Relaxed structures from a DFT study of Ni on W's site beside an adatom of H in free-standing monolayer 2H-WSe2

They can include metastable forms and reference structures, such as a clean host or a free molecule. Learned potentials proposed many of the starting structures, and made any amorphous part.

A slab (HNiSe72W35, charge +2, net moment 1 μB), relaxed in r2SCAN+rVV10:
109
Lattice="19.7951 0 0 -9.8975 17.143 0 0 0 19" pbc="T T F"
Se 3.325 1.92 7.15
Se 0.019 2.023 7.149
Se 1.673 4.841 7.141
Se -4.906 16.176 7.149
Se 6.62 1.909 7.18
Se 9.911 1.903 7.202
Se 13.206 1.89 7.235
Se 14.844 4.737 7.214
Se -1.656 4.806 7.161
Se 4.968 4.78 7.175
Se 8.261 4.763 7.196
Se 11.553 4.753 7.213
Se -3.31 7.62 7.202
Se -0.001 7.647 7.187
Se 3.311 7.645 7.191
Se 6.607 7.624 7.204
Se 9.898 7.615 7.21
Se 13.192 7.611 7.202
Se -4.959 10.471 7.202
Se -1.652 10.483 7.196
Se 1.653 10.491 7.209
Se 4.951 10.483 7.224
Se 8.237 10.471 7.236
Se 11.531 10.469 7.221
Se -6.594 13.316 7.174
Se -3.295 13.328 7.197
Se 0.007 13.336 7.208
Se -8.217 16.168 7.19
Se -1.635 16.191 7.196
Se 1.66 16.189 7.233
Se 16.51 1.834 7.262
Se 3.312 13.339 7.255
Se 6.597 13.338 7.282
Se 9.845 13.328 7.265
Se 4.955 16.169 7.277
Se 8.405 16.27 7.654
Ni 0.46 0.337 8.685
W 6.597 0.003 8.848
W -1.672 2.941 8.845
W 4.96 2.869 8.832
W 1.674 2.953 8.797
W 0.009 5.729 8.841
W 3.313 5.729 8.845
W -6.538 17.126 8.807
W 9.892 0.009 8.878
W 13.191 0 8.92
W 11.547 2.849 8.886
W 14.855 2.845 8.902
W 8.256 2.856 8.861
W 6.604 5.713 8.86
W 9.9 5.71 8.873
W 13.203 5.712 8.876
W 16.498 5.705 8.865
W -1.654 8.58 8.861
W 1.652 8.578 8.862
W 4.953 8.567 8.875
W 8.248 8.558 8.886
W 11.551 8.557 8.878
W 14.836 8.567 8.87
W -3.305 11.423 8.864
W -0.007 11.431 8.873
W 3.294 11.417 8.897
W 6.585 11.405 8.918
W 9.889 11.408 8.91
W 13.192 11.432 8.872
W 11.561 14.2 8.866
W -4.957 14.295 8.85
W -1.649 14.288 8.866
W 1.636 14.281 8.898
W 8.199 14.172 9.031
W 4.946 14.279 8.957
W 6.493 17.109 9.019
Se 0.016 1.897 10.378
Se -8.331 16.236 10.36
Se 3.292 1.908 10.468
Se 6.591 1.909 10.514
Se 9.886 1.908 10.547
Se -1.628 4.802 10.537
Se 1.663 4.79 10.515
Se 4.951 4.758 10.515
Se 8.247 4.757 10.533
Se 11.547 4.763 10.543
Se 14.85 4.768 10.547
Se -3.3 7.619 10.528
Se -0.001 7.626 10.521
Se 3.297 7.615 10.53
Se 6.596 7.6 10.543
Se 9.902 7.604 10.548
Se 13.201 7.613 10.547
Se -4.95 10.474 10.535
Se -1.659 10.476 10.536
Se 1.632 10.465 10.546
Se -6.574 13.336 10.548
Se -3.308 13.336 10.521
Se -0.023 13.328 10.55
Se -4.951 16.195 10.52
Se -1.665 16.194 10.53
Se 13.186 1.918 10.571
Se 16.527 1.931 10.581
Se 4.927 10.44 10.567
Se 8.245 10.437 10.574
Se 11.562 10.453 10.551
Se 3.261 13.308 10.58
Se 9.939 13.285 10.606
Se 1.613 16.19 10.562
Se 6.534 13.239 10.651
Se 4.848 16.168 10.652
Se 8.153 16.11 10.767
H 7.281 15.615 11.859

A slab (HNiSe72W35, charge +2, net moment 1 μB), relaxed in r2SCAN+rVV10:
109
Lattice="19.7951 0 0 -9.8975 17.143 0 0 0 19" pbc="T T F"
Se 3.328 1.922 7.602
Se 6.623 1.911 7.63
Se 0.022 2.018 7.618
Se -1.657 4.801 7.619
Se 1.674 4.842 7.593
Se 4.971 4.783 7.625
Se 8.264 4.766 7.648
Se -0.003 7.645 7.641
Se 3.311 7.646 7.641
Se -1.655 10.482 7.649
Se -6.599 13.318 7.634
Se -4.905 16.177 7.602
Se -1.634 16.191 7.647
Se 16.515 1.821 7.732
Se 9.914 1.905 7.654
Se 13.211 1.889 7.694
Se 14.846 4.731 7.675
Se 11.556 4.754 7.669
Se -3.312 7.618 7.658
Se 6.61 7.628 7.656
Se 9.899 7.619 7.666
Se 13.192 7.611 7.66
Se -4.962 10.471 7.659
Se 1.651 10.491 7.661
Se 4.951 10.486 7.68
Se 8.238 10.478 7.697
Se 11.527 10.476 7.684
Se -3.299 13.328 7.652
Se 0.006 13.336 7.66
Se 3.313 13.34 7.716
Se 9.835 13.341 7.74
Se -8.217 16.169 7.657
Se 1.661 16.188 7.688
Se 4.959 16.165 7.747
Se 6.596 13.346 7.753
Se 8.414 16.277 8.169
Ni 0.479 0.345 9.159
W 6.6 0.004 9.299
W 9.89 0.009 9.329
W 11.549 2.849 9.341
W -1.674 2.942 9.309
W 4.964 2.872 9.283
W 8.259 2.859 9.312
W 1.682 2.958 9.252
W 0.01 5.727 9.296
W 3.315 5.731 9.295
W 6.606 5.715 9.311
W 9.901 5.712 9.328
W 13.205 5.712 9.334
W 16.5 5.703 9.323
W -1.655 8.579 9.315
W 1.651 8.577 9.314
W 4.953 8.567 9.327
W 8.249 8.56 9.342
W 11.551 8.56 9.337
W 14.835 8.567 9.326
W -6.603 11.434 9.332
W -3.306 11.423 9.318
W -0.01 11.43 9.326
W 11.563 14.2 9.333
W -4.958 14.297 9.306
W -1.65 14.288 9.318
W -6.529 17.131 9.262
W 13.188 0 9.379
W 14.859 2.839 9.366
W 3.291 11.415 9.352
W 6.581 11.404 9.378
W 9.886 11.414 9.376
W 1.632 14.28 9.353
W 4.939 14.275 9.426
W 8.188 14.17 9.52
W 6.482 17.104 9.503
Se 0.024 1.921 10.844
Se -8.303 16.231 10.831
Se 3.301 1.914 10.922
Se 6.595 1.912 10.964
Se 9.885 1.909 11
Se 13.184 1.918 11.031
Se -1.627 4.806 10.996
Se 1.668 4.796 10.969
Se 4.954 4.761 10.966
Se 8.248 4.758 10.985
Se 11.547 4.763 10.999
Se 14.852 4.767 11.006
Se -3.3 7.62 10.985
Se 0 7.626 10.974
Se 3.297 7.615 10.981
Se 6.595 7.6 10.996
Se 9.902 7.605 11.004
Se 13.201 7.613 11.004
Se 4.921 10.434 11.022
Se 8.243 10.436 11.034
Se -4.949 10.474 10.992
Se -1.66 10.475 10.989
Se 1.628 10.463 10.999
Se 11.562 10.455 11.012
Se -6.569 13.336 11.01
Se -3.308 13.337 10.975
Se -0.028 13.326 11.003
Se 3.248 13.302 11.039
Se -4.943 16.198 10.975
Se -1.665 16.195 10.982
Se 1.605 16.19 11.017
Se 16.534 1.926 11.055
Se 6.513 13.216 11.129
Se 9.939 13.292 11.08
Se 4.818 16.164 11.128
H 9.151 16.711 11.155
Se 7.902 15.967 11.407

A slab (HNiSe72W35, net moment 1 μB), relaxed in r2SCAN+rVV10:
109
Lattice="19.7951 0 0 -9.8975 17.143 0 0 0 19" pbc="T T F"
Se 9.888 1.899 7.229
Se 13.182 1.901 7.203
Se 16.486 1.908 7.175
Se 0.002 2.025 7.171
Se 4.953 4.747 7.243
Se -1.663 4.842 7.162
Se 1.662 4.804 7.191
Se 8.246 4.754 7.237
Se 11.541 4.761 7.223
Se 14.839 4.776 7.201
Se -3.308 7.647 7.218
Se 0.002 7.647 7.216
Se 3.308 7.626 7.227
Se 6.602 7.613 7.234
Se 9.9 7.615 7.237
Se 13.194 7.624 7.231
Se -4.954 10.49 7.248
Se -1.657 10.493 7.234
Se 1.648 10.483 7.225
Se 4.955 10.471 7.229
Se -0.014 13.335 7.234
Se 3.292 13.323 7.224
Se 6.601 13.314 7.208
Se 8.209 16.141 7.206
Se 1.631 16.184 7.221
Se 4.9 16.164 7.168
Se 3.313 1.856 7.278
Se 6.596 1.89 7.259
Se 8.259 10.468 7.253
Se 11.56 10.468 7.265
Se -3.324 13.344 7.277
Se 9.949 13.3 7.273
Se -6.623 13.356 7.312
Se -4.982 16.182 7.303
Se -1.667 16.185 7.252
Se -8.479 16.308 7.678
Ni 19.265 0.355 8.693
W 14.844 2.86 8.849
W -1.653 2.957 8.812
W 6.536 17.098 8.821
W 9.898 -0.001 8.899
W 1.714 2.938 8.874
W 4.956 2.853 8.926
W 8.253 2.852 8.908
W 11.547 2.851 8.883
W -3.302 5.73 8.868
W -0.007 5.73 8.866
W 3.296 5.722 8.893
W 6.599 5.712 8.902
W 9.899 5.708 8.897
W 13.2 5.71 8.883
W -4.949 8.572 8.899
W -1.652 8.582 8.887
W 1.654 8.58 8.888
W 4.952 8.571 8.897
W 8.248 8.555 8.905
W 11.55 8.553 8.911
W -6.582 11.413 8.94
W -3.298 11.422 8.919
W 0.002 11.431 8.898
W 3.301 11.421 8.891
W 6.588 11.429 8.901
W 9.907 11.404 8.936
W 8.27 14.162 8.899
W -1.646 14.283 8.919
W 1.645 14.283 8.889
W 4.949 14.292 8.873
W -3.293 17.137 8.938
W 3.299 17.136 8.87
W 3.365 0.004 9.031
W 11.531 14.185 9.04
W -4.954 14.285 8.973
Se 0.001 1.874 10.383
Se 8.341 16.226 10.36
Se 13.214 1.903 10.531
Se 16.52 1.895 10.473
Se 14.855 4.749 10.532
Se -1.653 4.781 10.537
Se 0 7.625 10.544
Se 3.305 13.334 10.544
Se 4.952 16.189 10.543
Se 6.617 1.913 10.59
Se 9.913 1.903 10.563
Se 3.296 1.953 10.609
Se 1.631 4.799 10.562
Se 4.949 4.777 10.569
Se 8.253 4.761 10.567
Se 11.556 4.752 10.551
Se -3.295 7.615 10.551
Se 3.298 7.626 10.559
Se 6.595 7.613 10.568
Se 9.897 7.602 10.571
Se 13.206 7.598 10.563
Se -4.931 10.45 10.588
Se 11.557 10.437 10.593
Se -1.638 10.47 10.569
Se 1.654 10.477 10.559
Se 4.945 10.474 10.564
Se 8.229 10.451 10.573
Se -3.276 13.316 10.598
Se 0.014 13.329 10.57
Se 6.577 13.335 10.57
Se 9.856 13.259 10.647
Se -1.623 16.188 10.583
Se 1.662 16.19 10.55
Se -6.566 13.266 10.654
Se -4.881 16.182 10.657
Se -8.212 16.144 10.756
H -7.328 15.639 11.838

A slab (HNiSe72W35, net moment 3 μB), relaxed in r2SCAN+rVV10:
109
Lattice="19.7951 0 0 -9.8975 17.143 0 0 0 19" pbc="T T F"
Se 3.337 1.926 7.161
Se 6.623 1.907 7.199
Se 9.911 1.903 7.223
Se 0.002 1.975 7.188
Se 14.844 4.745 7.239
Se -1.659 4.798 7.184
Se 1.661 4.814 7.171
Se 4.964 4.782 7.198
Se 8.259 4.768 7.216
Se 11.552 4.758 7.233
Se -3.308 7.619 7.224
Se -0.002 7.636 7.213
Se 3.304 7.637 7.211
Se 6.604 7.63 7.223
Se 9.897 7.625 7.232
Se 13.192 7.616 7.228
Se -4.953 10.468 7.224
Se -1.65 10.476 7.217
Se 1.649 10.484 7.227
Se 4.944 10.481 7.243
Se 11.532 10.482 7.239
Se -6.572 13.306 7.184
Se -3.286 13.323 7.213
Se 0.007 13.329 7.227
Se -8.185 16.156 7.187
Se -4.898 16.174 7.17
Se -1.631 16.185 7.211
Se 1.652 16.184 7.244
Se 16.492 1.844 7.294
Se 13.2 1.89 7.255
Se 8.237 10.486 7.255
Se 3.301 13.334 7.27
Se 6.573 13.338 7.279
Se 9.844 13.36 7.293
Se 4.941 16.166 7.28
Se 8.38 16.267 7.645
Ni 0.545 0.315 8.715
W 3.378 0.007 8.82
W 1.695 2.921 8.82
W 4.965 2.866 8.849
W 9.891 0 8.892
W -1.673 2.942 8.872
W 8.255 2.859 8.877
W 11.544 2.854 8.903
W 14.839 2.855 8.922
W -3.294 5.714 8.89
W 0.001 5.721 8.865
W 3.302 5.727 8.864
W 6.604 5.719 8.877
W 9.899 5.715 8.891
W 13.198 5.715 8.897
W -1.654 8.575 8.883
W 1.65 8.575 8.882
W 4.946 8.565 8.892
W 8.245 8.57 8.902
W 11.549 8.571 8.897
W 14.842 8.569 8.891
W -6.595 11.433 8.89
W -3.298 11.422 8.883
W -0.007 11.425 8.892
W 3.286 11.415 8.913
W 6.576 11.415 8.932
W 9.892 11.423 8.922
W -8.186 14.222 8.871
W -4.943 14.283 8.865
W -1.646 14.284 8.882
W 1.631 14.281 8.913
W -3.286 17.138 8.864
W 3.277 17.129 8.932
W 8.15 14.19 9.023
W 4.93 14.275 8.966
W 6.467 17.105 9.023
Se 0.008 1.848 10.389
Se -8.293 16.226 10.389
Se 3.311 1.912 10.496
Se 6.596 1.907 10.527
Se 1.657 4.766 10.529
Se 4.95 4.759 10.528
Se 8.245 4.76 10.547
Se 0.001 7.617 10.539
Se 3.293 7.609 10.548
Se -3.3 13.334 10.539
Se -4.942 16.194 10.529
Se -1.661 16.19 10.548
Se 9.885 1.907 10.558
Se 13.179 1.912 10.584
Se 16.511 1.937 10.587
Se -1.63 4.793 10.566
Se 11.544 4.765 10.561
Se 14.847 4.774 10.567
Se -3.299 7.622 10.553
Se 6.594 7.607 10.557
Se 9.899 7.614 10.561
Se 13.198 7.619 10.562
Se 4.923 10.441 10.579
Se -4.946 10.475 10.553
Se -1.657 10.472 10.554
Se 1.63 10.461 10.564
Se 8.245 10.457 10.583
Se 11.559 10.47 10.566
Se -6.562 13.334 10.566
Se -0.022 13.324 10.564
Se 3.254 13.307 10.592
Se 9.933 13.33 10.587
Se 1.607 16.185 10.579
Se 6.52 13.249 10.665
Se 8.156 16.137 10.736
Se 4.837 16.164 10.666
H 7.293 15.639 11.839

A slab (HNiSe72W35, net moment 1 μB), relaxed in r2SCAN+rVV10:
109
Lattice="19.7951 0 0 -9.8975 17.143 0 0 0 19" pbc="T T F"
Se 3.318 1.913 7.625
Se 0.008 2.022 7.637
Se -1.658 4.801 7.646
Se 1.669 4.846 7.612
Se 4.964 4.782 7.648
Se -4.9 16.169 7.62
Se 16.496 1.842 7.749
Se 6.62 1.905 7.651
Se 9.916 1.902 7.678
Se 13.209 1.889 7.715
Se 14.849 4.742 7.7
Se 8.262 4.766 7.67
Se 11.557 4.756 7.689
Se -3.307 7.625 7.679
Se -0.001 7.648 7.666
Se 6.607 7.63 7.68
Se 9.9 7.62 7.689
Se 13.196 7.614 7.687
Se 3.311 7.652 7.664
Se -4.956 10.475 7.682
Se -1.649 10.485 7.674
Se 1.658 10.496 7.683
Se 4.956 10.495 7.7
Se 8.238 10.476 7.724
Se 11.535 10.476 7.711
Se -6.608 13.323 7.666
Se -3.295 13.327 7.676
Se 0.015 13.337 7.683
Se 3.328 13.346 7.736
Se 9.838 13.314 7.747
Se -8.214 16.152 7.675
Se -1.629 16.187 7.669
Se 1.67 16.186 7.704
Se 6.624 13.362 7.78
Se 4.987 16.178 7.769
Se 8.487 16.31 8.181
Ni 0.538 0.367 9.167
W 9.899 0.002 9.348
W 4.96 2.867 9.298
W 8.255 2.856 9.33
W 18.092 2.941 9.336
W 1.67 2.965 9.265
W -3.291 5.722 9.347
W 0.012 5.732 9.317
W 3.308 5.736 9.315
W 6.602 5.715 9.33
W 9.902 5.711 9.347
W -4.95 8.573 9.349
W -1.652 8.582 9.338
W 1.654 8.584 9.335
W 4.952 8.575 9.348
W -3.301 11.423 9.341
W -0.002 11.433 9.347
W -4.95 14.297 9.327
W -1.644 14.286 9.338
W -6.524 17.111 9.277
W -3.294 17.14 9.319
W 14.848 2.849 9.386
W 11.549 2.854 9.36
W 13.202 5.713 9.355
W 8.249 8.557 9.363
W 11.551 8.559 9.358
W -6.587 11.434 9.357
W 3.297 11.421 9.372
W 6.579 11.413 9.399
W 9.889 11.41 9.398
W 11.528 14.165 9.367
W 1.644 14.283 9.372
W 4.953 14.283 9.44
W 3.292 17.137 9.395
W 8.251 14.185 9.525
W 6.525 17.134 9.513
Se -8.315 16.227 10.829
Se 0.017 1.91 10.854
Se 3.292 1.907 10.928
Se 6.59 1.908 10.978
Se 9.886 1.906 11.012
Se 13.181 1.915 11.046
Se -1.626 4.807 11.018
Se 1.663 4.792 10.988
Se 4.948 4.756 10.979
Se 8.244 4.756 11
Se 11.547 4.763 11.018
Se 14.852 4.777 11.024
Se -3.295 7.628 11.01
Se 0.004 7.628 10.993
Se 3.298 7.619 10.999
Se 6.593 7.6 11.013
Se 9.902 7.604 11.023
Se 13.205 7.615 11.021
Se 4.927 10.445 11.042
Se -4.942 10.476 11.017
Se -1.653 10.479 11.009
Se 1.635 10.469 11.019
Se 11.57 10.452 11.03
Se -6.57 13.337 11.03
Se -3.303 13.337 10.994
Se -0.017 13.33 11.02
Se -4.942 16.195 10.996
Se -1.659 16.193 10.999
Se 1.618 16.188 11.036
Se 16.512 1.949 11.074
Se 8.239 10.436 11.05
Se 6.547 13.244 11.132
Se 3.267 13.312 11.054
Se 9.941 13.261 11.115
Se 4.853 16.178 11.131
H 9.204 16.789 11.117
Se 7.98 16.005 11.388

A slab (HNiSe72W35, net moment 3 μB), relaxed in r2SCAN+rVV10:
109
Lattice="19.7951 0 0 -9.8975 17.143 0 0 0 19" pbc="T T F"
Se 3.341 1.931 7.619
Se -1.658 4.795 7.647
Se 1.664 4.817 7.627
Se -6.575 13.312 7.644
Se -4.894 16.179 7.626
Se 6.629 1.913 7.652
Se 9.917 1.908 7.678
Se 13.208 1.892 7.718
Se 0.006 1.974 7.66
Se 14.849 4.742 7.703
Se 4.969 4.787 7.652
Se 8.265 4.774 7.67
Se 11.558 4.761 7.691
Se -3.308 7.62 7.683
Se -0.003 7.636 7.67
Se 3.306 7.641 7.664
Se 6.609 7.637 7.678
Se 9.901 7.631 7.691
Se 13.194 7.619 7.688
Se -4.954 10.471 7.682
Se -1.651 10.477 7.673
Se 1.649 10.486 7.681
Se 4.946 10.486 7.699
Se 8.241 10.495 7.716
Se 11.53 10.491 7.702
Se -3.287 13.326 7.668
Se 0.007 13.331 7.681
Se 3.303 13.338 7.731
Se -8.186 16.165 7.657
Se -1.628 16.188 7.663
Se 1.655 16.186 7.7
Se 16.499 1.833 7.769
Se 6.574 13.347 7.751
Se 9.835 13.374 7.767
Se 4.948 16.166 7.752
Se 8.39 16.274 8.151
Ni 0.566 0.329 9.193
W 3.388 0.013 9.279
W 6.617 0 9.317
W 9.893 0.003 9.346
W -1.672 2.946 9.34
W 1.703 2.931 9.281
W 4.971 2.872 9.304
W 8.26 2.864 9.331
W 0.004 5.722 9.324
W 3.307 5.732 9.318
W 6.609 5.724 9.331
W 9.904 5.72 9.348
W -1.653 8.578 9.34
W 1.651 8.577 9.337
W 4.948 8.568 9.346
W 14.843 8.572 9.35
W -3.298 11.425 9.339
W -0.007 11.426 9.346
W -8.184 14.225 9.337
W -4.942 14.288 9.322
W -1.646 14.287 9.336
W 11.548 2.858 9.361
W 14.845 2.853 9.39
W -3.291 5.717 9.352
W 13.201 5.718 9.358
W 8.247 8.575 9.36
W 11.551 8.577 9.357
W -6.594 11.438 9.35
W 3.284 11.415 9.369
W 6.574 11.416 9.392
W 9.892 11.433 9.388
W 1.629 14.282 9.369
W 4.925 14.274 9.435
W 3.275 17.131 9.394
W 8.143 14.195 9.508
W 6.466 17.101 9.51
Se 0.019 1.878 10.861
Se -8.262 16.223 10.86
Se 3.323 1.92 10.955
Se 6.603 1.911 10.981
Se 9.887 1.91 11.013
Se 13.179 1.914 11.046
Se -1.627 4.8 11.03
Se 1.665 4.776 10.988
Se 4.956 4.765 10.981
Se 8.249 4.764 11.002
Se 11.546 4.769 11.019
Se 14.85 4.777 11.03
Se -3.297 7.626 11.012
Se 0.003 7.621 10.996
Se 3.296 7.613 11.002
Se 6.596 7.611 11.012
Se 9.901 7.618 11.019
Se 13.2 7.623 11.022
Se 4.92 10.439 11.035
Se -4.944 10.479 11.011
Se -1.656 10.475 11.01
Se 1.628 10.462 11.019
Se 8.246 10.46 11.044
Se 11.56 10.476 11.028
Se -6.556 13.337 11.028
Se -3.298 13.338 10.994
Se -0.025 13.325 11.019
Se -4.931 16.199 10.986
Se -1.659 16.193 11.001
Se 1.602 16.187 11.036
Se 16.518 1.933 11.062
Se 6.502 13.231 11.14
Se 3.244 13.303 11.052
Se 9.932 13.341 11.06
Se 4.811 16.161 11.14
H 9.182 16.721 11.056
Se 7.924 16.005 11.381

A slab (HNiSe72W35, charge +1, net moment 2 μB), relaxed in r2SCAN+rVV10:
109
Lattice="19.7951 0 0 -9.8975 17.143 0 0 0 19" pbc="T T F"
Se 3.318 1.915 7.156
Se 6.619 1.906 7.186
Se 9.908 1.904 7.214
Se 13.194 1.893 7.248
Se -0.004 1.983 7.178
Se 14.838 4.749 7.231
Se -1.662 4.793 7.178
Se 1.661 4.823 7.153
Se 4.961 4.778 7.186
Se 8.256 4.766 7.207
Se 11.548 4.758 7.223
Se -3.308 7.62 7.213
Se -0.002 7.637 7.204
Se 3.308 7.64 7.203
Se 6.603 7.627 7.214
Se 9.895 7.62 7.223
Se 13.191 7.615 7.217
Se -4.952 10.467 7.213
Se -1.646 10.478 7.208
Se 1.657 10.488 7.219
Se 4.953 10.488 7.237
Se 8.237 10.479 7.247
Se 11.533 10.474 7.231
Se -6.577 13.305 7.177
Se -3.284 13.322 7.204
Se 0.015 13.333 7.219
Se -8.182 16.147 7.178
Se -4.889 16.169 7.153
Se -1.627 16.187 7.203
Se 1.662 16.188 7.238
Se 16.474 1.857 7.275
Se 3.319 13.344 7.266
Se 9.846 13.337 7.274
Se 6.602 13.354 7.289
Se 4.969 16.183 7.289
Se 8.435 16.298 7.653
Ni 0.516 0.298 8.684
W 1.662 2.933 8.805
W 4.957 2.861 8.836
W -6.526 17.114 8.805
W 9.896 0.003 8.885
W 8.25 2.857 8.869
W 11.539 2.857 8.896
W 14.832 2.858 8.918
W 18.086 2.93 8.866
W -3.296 5.716 8.881
W 0.005 5.717 8.854
W 3.302 5.722 8.854
W 6.599 5.715 8.869
W 9.896 5.713 8.883
W 13.193 5.717 8.889
W -1.654 8.575 8.874
W 1.652 8.576 8.873
W 4.951 8.567 8.885
W 8.244 8.563 8.896
W 11.548 8.565 8.889
W 14.841 8.568 8.882
W -6.595 11.429 8.881
W -3.298 11.421 8.873
W -0.002 11.427 8.883
W 3.295 11.42 8.906
W 6.588 11.418 8.927
W 9.892 11.415 8.917
W 11.582 14.196 8.865
W -4.944 14.288 8.854
W -1.643 14.285 8.873
W 1.641 14.285 8.906
W -3.291 17.141 8.854
W 3.285 17.138 8.928
W 16.397 0.004 9.032
W 8.203 14.197 9.032
W 4.951 14.286 8.964
Se 0 1.843 10.37
Se -8.301 16.22 10.369
Se 3.289 1.898 10.468
Se 6.588 1.906 10.519
Se 1.654 4.768 10.523
Se 4.945 4.751 10.519
Se 8.241 4.757 10.539
Se -3.298 7.622 10.545
Se 0.001 7.617 10.529
Se 3.295 7.609 10.537
Se -4.945 10.474 10.545
Se -1.654 10.473 10.545
Se -3.3 13.334 10.529
Se -4.941 16.19 10.523
Se -1.66 16.191 10.537
Se 9.88 1.907 10.552
Se 13.171 1.916 10.581
Se 16.491 1.958 10.603
Se -1.631 4.792 10.554
Se 11.54 4.766 10.556
Se 14.842 4.782 10.56
Se 6.593 7.602 10.552
Se 9.898 7.609 10.555
Se 13.198 7.619 10.556
Se 4.931 10.446 10.573
Se 8.246 10.447 10.58
Se 1.636 10.465 10.556
Se 11.563 10.461 10.559
Se -6.563 13.333 10.554
Se -0.016 13.326 10.556
Se 3.267 13.314 10.586
Se 9.942 13.301 10.603
Se 1.614 16.189 10.573
Se 6.544 13.258 10.657
Se 4.857 16.179 10.657
Se 8.174 16.146 10.762
H 7.298 15.64 11.847

A slab (HNiSe72W35, charge +1), relaxed in r2SCAN+rVV10:
109
Lattice="19.7951 0 0 -9.8975 17.143 0 0 0 19" pbc="T T F"
Se 6.602 1.893 7.245
Se 9.888 1.904 7.213
Se 13.177 1.907 7.186
Se 16.477 1.915 7.158
Se 0.002 1.988 7.176
Se 4.958 4.749 7.229
Se -1.662 4.826 7.152
Se 1.662 4.792 7.178
Se 8.248 4.758 7.22
Se 11.54 4.766 7.206
Se 14.835 4.778 7.186
Se -3.307 7.64 7.203
Se 0.002 7.638 7.203
Se 3.309 7.62 7.211
Se 6.605 7.615 7.215
Se 9.901 7.621 7.221
Se 13.193 7.628 7.213
Se -4.952 10.488 7.236
Se -1.656 10.489 7.218
Se 1.647 10.478 7.207
Se 4.953 10.468 7.211
Se 8.264 10.475 7.229
Se 11.559 10.479 7.245
Se -0.014 13.333 7.218
Se 3.284 13.322 7.203
Se 6.579 13.308 7.179
Se 8.177 16.147 7.177
Se -1.661 16.188 7.236
Se 1.627 16.187 7.203
Se 4.888 16.169 7.152
Se 3.32 1.859 7.27
Se -3.317 13.344 7.263
Se 9.948 13.338 7.271
Se -6.602 13.353 7.29
Se -4.968 16.184 7.29
Se -8.439 16.301 7.662
Ni 19.27 0.303 8.687
W -1.66 2.938 8.805
W 14.838 2.862 8.837
W 6.523 17.111 8.806
W 9.9 0.003 8.884
W 13.188 -0.001 8.854
W 1.713 2.928 8.866
W 4.963 2.857 8.915
W 8.256 2.857 8.894
W 11.546 2.857 8.868
W -3.302 5.723 8.854
W -0.006 5.718 8.854
W 3.297 5.716 8.879
W 6.603 5.717 8.887
W 9.899 5.713 8.881
W 13.196 5.715 8.868
W -1.652 8.577 8.873
W 1.655 8.575 8.872
W 4.955 8.568 8.88
W 8.248 8.566 8.887
W 11.551 8.564 8.894
W 14.845 8.568 8.884
W -6.588 11.416 8.926
W -3.295 11.422 8.905
W 0.002 11.427 8.882
W 3.299 11.422 8.873
W 6.596 11.43 8.88
W 9.905 11.416 8.916
W 8.218 14.196 8.867
W -1.641 14.285 8.905
W 1.644 14.285 8.873
W 4.943 14.289 8.854
W -3.283 17.14 8.925
W 3.393 0.007 9.029
W 11.588 14.201 9.03
W -4.948 14.285 8.962
Se 0 1.849 10.37
Se 8.296 16.219 10.37
Se 9.914 1.908 10.55
Se 13.207 1.906 10.519
Se 16.507 1.898 10.468
Se -1.654 4.771 10.524
Se 11.554 4.758 10.538
Se 14.85 4.752 10.519
Se -3.295 7.61 10.537
Se 0 7.618 10.529
Se 3.3 7.622 10.543
Se 1.655 10.473 10.544
Se 4.946 10.474 10.543
Se 3.3 13.333 10.529
Se 1.659 16.191 10.537
Se 4.938 16.19 10.525
Se 6.625 1.917 10.579
Se 3.306 1.96 10.603
Se 1.632 4.792 10.552
Se 4.955 4.782 10.557
Se 8.256 4.767 10.553
Se 6.598 7.619 10.553
Se 9.897 7.61 10.553
Se 13.202 7.603 10.55
Se -4.93 10.446 10.572
Se 11.55 10.447 10.579
Se -1.635 10.465 10.555
Se 8.234 10.461 10.558
Se -3.267 13.315 10.586
Se 0.017 13.327 10.555
Se 6.563 13.333 10.552
Se 9.853 13.3 10.604
Se -1.615 16.189 10.572
Se -6.545 13.259 10.652
Se -4.858 16.181 10.652
Se -8.171 16.146 10.763
H -7.296 15.642 11.848
